Computed values

Q: What does HSE06 on r2SCAN geometries give for an O atom (bonded to 2 Ga and 1 Zn; 2.94 Å from the defect) at an O vacancy (charge +2; the missing O was bonded to 2 Ga and 1 Zn; nearest metals Ga at 2.1 Å, Ga at 2.5 Å, Zn at 2.6 Å, Ga at 2.9 Å and Ga at 3.3 Å) in gallium zinc oxide (amorphous, 5 Ga per 1 Zn) (remark: such values missed their lab check; a learned potential made the glass; includes a lasting rearrangement of the glass)?
A: The ¹⁷O C_Q is 6.30 MHz.

Task: estimate the HSE06 result for the P-H pair (P_{Si}–H_{i}) in Si2N2O [Cmc21] (most stable configuration of each charge state) (remark: not checked against measurements).
Answer: P_min (q = 0), lowest principal value of the elastic dipole tensor P_ij (P > 0 for expansion) -6.1 eV, second-largest principal component of the elastic dipole tensor for charge state 0 (positive if the defect expands the lattice) -2.1 eV and P_1 in the 0 charge state (elastic dipole principal values ordered P_1 ≥ P_2 ≥ P_3, positive for dilatation of the crystal) 3.0 eV

Q: What does HSE06 give for V_C near the interface of SiO2 on the polar faces of 4H-SiC, model 3 (4H-SiC(000-1) C face against SiO2, interface 2, 0.7 Å into the 4H-SiC, 4 Si nearest neighbours) (remark: one site in one model; one charge is only metastable; the defect moves or rebonds away from this site; includes a wider rearrangement of the stack; this method missed its lab check; includes rebonding)?
A: The ΔQ (+1/0) is 18.4 amu^½ Å.

Task: estimate the rev-vdW-DF2 result for atomically adsorbed chlorine on I-covered NiSi2(111) (Si-terminated, initial I coverage 6.1 per nm²) (1.15 nm² surface supercell).
Answer: Bader net charge Q_ads -0.73 e, work function shift upon adsorption -0.03 eV and highest harmonic vibrational frequency of the adsorbate 324 cm^-1

Q: What does DD-PBE0 on r2SCAN+rVV10 geometries give for anatase TiO2 with 1 Sc for Ti and 1 Cl for O in 16 formula units (lowest arrangement found, stress-free, space group Pm) (remark: not checked against measurements)?
A: The theoretical electronic band gap is 3.6 eV.

Task: estimate the r2SCAN+rVV10 result for C_Te + V_Te (same atomic plane) in a free-standing 2H-MoTe2 ML.
Answer: stable charge state at midgap Fermi level 0.00 e

Task: estimate the BEEF-vdW on rev-vdW-DF2 geometries result for an ordered monolayer of the carboxylic acid C19H38O2 (R-COOH → RCOO* + ½ H2, R = octadecyl) on bare WC(0001), ending in W (5.47 molecules/nm², 2 per cell) (remark: not checked against measurements; a carboxylate has bent over, and binds through its carbon too).
Answer: grafting energy per molecule from the vapour onto the ungrafted surface (favourable when negative) -2.35 eV

Task: estimate the r²SCAN result for an In atom (bonded to 6 O; 3.89 Å from the defect) at interstitial H (charge -1; as H on metal; nearest metals In at 1.9 Å, In at 2.0 Å, Zn at 2.7 Å, In at 3.2 Å and In at 3.4 Å) in indium zinc oxide (amorphous, 5 In per 1 Zn) (remark: such values missed their lab check, which had only other elements; a learned potential made the glass; usually not the lowest form at this charge).
Answer: nuclear quadrupole interaction constant C_Q(¹¹⁵In) 201 MHz and electric field gradient asymmetry parameter 0.36

Q: What does DD-RSH-CAM give for a Pd interstitial in ordered Ga0.75Al0.25P [P-43m] (alloy with ordered site occupancies)?
A: The closest palladium–phosphorus distance, charge state 0 is 2.47 angstrom.

Task: estimate the HSE06 result for diffusion of P-site As via P vacancies in zinc blende InP (path: the lowest for long-range travel, charge -1) (remark: a rival form or path lies close; the same calculation in r2SCAN missed its lab check).
Answer: activation volume for migration (positive when the barrier increases with pressure) 7.1 Å3, strain derivative of the migration barrier for biaxial strain in the (001) plane (tensile positive), minimum over orientations -127 meV/%, biaxial strain sensitivity of the activation energy for migration, (001) plane, tension positive, signed maximum over orientations 115 meV/%, min. dE_m/dε over orientations (uniaxial stress ∥ [110], tensile ε > 0) -101 meV/% and upper limit over orientations of the slope of hopping barrier versus tensile strain, uniaxial loading along [110] 97 meV/%

Task: estimate the r²SCAN result for the F-vacancy pair (F_{O}–V_{Hf}) in zircon-type HfSiO4 (charge -1, atom: F with 1 Si at 1.62 Å and 1 Hf at 2.43 Å, part of the defect).
Answer: ground-state partial charge on fluorine from Bader analysis -0.84 e

Q: What does r²SCAN give for Si-substituted Ti site in an a-HfO2 layer stack contacted by TiN(001) electrodes (topmost electrode plane facing the oxide at interface 1, 5 N + 1 O ligands, N_s = 8.6×10¹³ cm⁻²) (remark: one site in one model; only its sign was checked against measurements)?
A: The shift in electron barrier height (positive if the EWF increases) is -0.08 eV.

Q: What does PBEsol at r2SCAN's lattice give for the F-N pair (F_{O}–N_{O}) in α-SnO [P4/nmm] (charge 0, C2 symmetry, local vibrational mode: the only one) (remark: its lab check passed, but had no case like this)?
A: The harmonic vibrational frequency (72-site supercell, single k-point) is 546 cm^-1.

Q: What does rev-vdW-DF2 give for Zr(NMe₂)₄ on bare Ti(0001) (0.84 intact molecules per nm²) (remark: the program warned about an electronic state; may include a change of the slab's magnetic state; at best metastable, as a reacted form is lower in r2SCAN+rVV10)?
A: The shortest bond from adsorbate Zr to surface Ti is 2.90 angstrom.

Q: What does LAK on r2SCAN geometries give for a Ga atom (bonded to 5 O at 1.88 to 2.17 Å) in indium gallium oxide (amorphous, 1 In per 2 Ga) (non-defective cell, melt-quench realization 5) (remark: such values missed their lab check; a learned potential made the glass)?
A: The NQCC C_Q for Ga-71 is 25.2 MHz.

Task: estimate the r2SCAN molecular dynamics result for one impact of a neutral 75 eV Ar atom on clean Cu(111) (incident perpendicular to a 0 K slab, targeted 0.1 Å from the middle of the widest opening between the top atoms, undeflected path passing 1.36 Å from one top Cu atom and 1.47 Å from another, depths positive below and negative above the uppermost host atom) (remark: one trajectory, not a mean).
Answer: change in potential energy ΔU at t = 345.6 fs 20.19 eV and change in potential energy ΔU at t = 387.5 fs 18.58 eV

Q: What does r2SCAN-D4//ωB97X-D3(BJ) give for the gas-phase dissociative ionization e⁻ + CoCp(CO)(SMe2) → CoCp(SMe2)⁺ + CO + 2 e⁻ (remark: not checked against measurements; a ground state's spin is unsure)?
A: The thermodynamic threshold energy at 0 K is 7.99 eV.

Q: What does rev-vdW-DF2 give for the band of the O-H stretch of OH bonded to Si (one mode per cell) at the reacting site after the step O-HfI3* + H2O → O-HfI2(OH)* + HI (earlier: HfI4 binds at O-H and loses I as HI) on α-cristobalite SiO2(101) surface with 4.9 single silanol groups per nm² (1.6 nm² supercell) (remark: the product may have lower forms)?
A: The mean bond distance of the stretching bonds is 0.973 angstrom.

Q: What does harmonic transition-state theory on optB88-vdW//rev-vdW-DF2 give for *H2O → *OH + *H over Ir(100) (remark: the same calculation in rev-vdW-DF2 missed its lab check on barriers)?
A: The decadic logarithm of the forward rate coefficient in s⁻¹ at 200 °C is 6.0, the decadic logarithm of the forward rate coefficient in s⁻¹ at 300 °C is 7.0, the decadic logarithm of the forward rate coefficient in s⁻¹ at 400 °C is 7.7, the log10 k_b (s⁻¹ per site, unit coverages) at 300 °C is 3.8 and the log10 of the reactive sticking probability at 300 °C is -3.4.

Task: estimate the HISS + transition-state theory with r2SCAN prefactors result for hydrogen interstitial defect in amorphous In-Ga-Zn oxide of metal composition In:Ga:Zn = 4:1:1 (structure 7, 174 atoms per cell) (remark: a learned potential made the glass; the activation energy is too high, to judge by measurements; corrected for the glass's own relaxation).
Answer: base-10 logarithm of the defect diffusivity in cm²/s at 100 °C in the +1 charge state -15.7, base-10 logarithm of the defect diffusivity in cm²/s at 200 °C in the +1 charge state -12.6, base-10 logarithm of the defect diffusivity in cm²/s at 300 °C in the +1 charge state -10.6 and base-10 logarithm of the defect diffusivity in cm²/s at 400 °C in the +1 charge state -9.2

Q: What does HSE06 on r2SCAN geometries give for GaSb [F-43m] (under uniaxial tension along [100], all other stress components relaxed) (remark: the same calculation in r2SCAN missed its lab check; a rough estimate, from a coarse k-mesh)?
A: The estimated ideal tensile strength σ_ideal at the r2SCAN peak-stress strain is 14.6 GPa.

Q: What does rev-vdW-DF2 give for an ordered monolayer of the phosphonic acid C8H19O3P (R-PO(OH)2 → RPO3H* + ½ H2, R = octyl) on pristine NiAl(110) (3.46 molecules/nm², 2 per cell) (remark: this kind of calculation missed its lab check; such tilts were far too large)?
A: The mean polar angle of the tail axes w.r.t. the surface normal is 49 degrees.

Q: What does transition-state theory on r2SCAN+rVV10 give for the etch step *HfCl + HCl(g) → *HfCl-Cl + H (on 1 O), where Cl is shared with Hf (HCl splitting its H-Cl bond; once the site has reacted with 1 HCl) on unmodified (001) face of monoclinic-phase HfO2 (surface unit cell of 1.06 nm²) (remark: not checked against measurements; the surface is metastable, as it has a lower form)?
A: The log10 of the rate of passing over the activation barrier in s⁻¹ per available site, gas reactant at 1 Torr, 250 °C is 4.8 and the log10 of the rate of passing over the activation barrier in s⁻¹ per available site, gas reactant at 1 Torr, 600 °C is 3.9.

Task: estimate the transition-state theory on rev-vdW-DF2//r2SCAN+rVV10 result for the reaction Si-H* + Ni(acac)2 → Si-Ni(acac)* + Hacac (ligand exchange on a hydrogen-ended surface) on Si(100)-(2×1) with H-Si-Si-H surface dimers (surface cell area 1.18 nm²) (remark: not checked against measurements; a structure isn't fully relaxed; crowded by its periodic images; the products lie above the transition state).
Answer: log₁₀ of the first-order rate constant for reaction from the adsorbed state, in s⁻¹, at 100 °C -0.6, log₁₀ of the first-order rate constant for reaction from the adsorbed state, in s⁻¹, at 200 °C 2.3, log₁₀ of the first-order rate constant for reaction from the adsorbed state, in s⁻¹, at 300 °C 4.1 and log₁₀ of the first-order rate constant for reaction from the adsorbed state, in s⁻¹, at 400 °C 5.4

Q: What does PW6B95-D3(BJ)//ωB97X-D3(BJ) give for the gas-phase abstraction Hf(CH3O)4 + CH3 → Hf(CH3O)3(HCHO) + CH4 (remark: the same calculation in ωB97M-V missed its lab check on activation energies)?
A: The ΔH‡ (298 K, doublet path, vs. separated reactants) is 28.8 kJ/mol.

Q: What does rev-vdW-DF2 give for the band of the rock of CH2 bonded to C and two Ru (mixed with the wag of CH2 bonded to C and two Ru; twist of CH2 bonded to C and two Ru; the highest in wavenumber of 3 such; one mode per cell) at the reacting site after the step Et* → CH2=CH2* + H* (earlier: Et is adsorbed alone) on clean Ru(0001) (1.0 nm² supercell) (remark: not checked against measurements; the product may have lower forms)?
A: The per-cell infrared absorption intensity for light polarized normal to the surface is 0.0 km/mol.

Q: What does r2SCAN+rVV10 on rescaled r2SCAN geometries give for carbon trapped by the hafnium vacancy in HfB2 [P6/mmm] (C adjacent to 3 B, with B of the host shifted off the regular lattice sites) (remark: not checked against measurements)?
A: The vacancy trapping energy of interstitial carbon neglecting zero-point energy (positive when trapping is favorable) is 1.31 eV and the zero-point-corrected vacancy binding energy E_bind of interstitial C (ZPE from r2SCAN, positive when binding is favorable) is 1.36 eV.

Q: What does PBEsol on HSE06 geometries give for La on Zr's site next to Sr on Hf's site in HfZrO4 [Pc] (polar orthorhombic phase, Hf and Zr in alternate (001) planes, charge 0, spin 1/2, about C1 symmetry, nucleus: O with 1 Zr at 2.03 Å, 1 Hf at 2.07 Å, 1 O at 2.26 Å and 1 La at 2.59 Å, 2.26 Å from the atom with the most spin) (remark: the defect's images may have set the spin's place)?
A: The a_iso(¹⁷O) is -29.1 MHz, the uniaxial hyperfine constant b of the oxygen-17 nucleus (A∥ = a + 2b) is -59.2 MHz, the ¹⁷O quadrupole coupling constant is -6.05 MHz and the N↑ − N↓ in the atom's Voronoi cell is 0.385 electrons.

Q: What does PW6B95-D3(BJ)//ωB97X-D3(BJ) give for the gas-phase reaction MoOF4 + Si(OSiH3)3 → MoF4 + Si(O)(OSiH3)3 (second reactant: a molecular model of an E′ centre, which is a threefold Si with an unpaired electron; surface modeled: silica) (remark: not checked against measurements; the pair has a much lower bound form, so the molecule may stay on the site instead)?
A: The enthalpy of reaction at 298 K is 58.9 kJ/mol.

Q: What does rev-vdW-DF2 give for the band of the bend of OH bonded to three Mo (the higher in wavenumber of 2 such; one mode per cell) at the reacting site after the step H2O → OH* + H* (H2O dissociates at a bond to H) on half a monolayer of O in threefold-hollow sites on Mo(110), 2×1 (1.1 nm² supercell) (remark: not checked against measurements; the product may have lower forms)?
A: The per-cell infrared absorption intensity for light polarized normal to the surface is 0.6 km/mol.

Task: estimate the rev-vdW-DF2//r2SCAN+rVV10 result for HNMe2 adsorbed on AlN(0001), with OH on three in four of the top Al atoms and H2O on the rest (1.00 intact molecules per nm²) (remark: not checked against measurements; the slab has an unscreened polarization field; the surface is metastable, as it has a lower form; at best metastable, as a reacted form is lower in r2SCAN+rVV10).
Answer: adsorbate binding energy E_b (more negative = stronger binding) -0.63 eV

Task: estimate the r2SCAN+rVV10 result for the reaction Si-O + CH3OH → Si-OCH3 + H-O of one molecule with one Si-O bond in organosilicate glass (SiCOH) with one methyl group to each Si (modelled as Si22C22O33H66) (at one 1.63 Å bond picked for a low transition state, with the attacked Si bonded to 3 O and 1 C, and the leaving O to 2 Si at an angle of 132° to the bond) (remark: the glass is a bond-switching model).
Answer: ZPE(pre-reaction complex) − ZPE(free molecule) − ZPE(empty glass) 0.06 eV and ZPE correction to the reaction energy (from the gas-phase molecule and pristine glass) 0.06 eV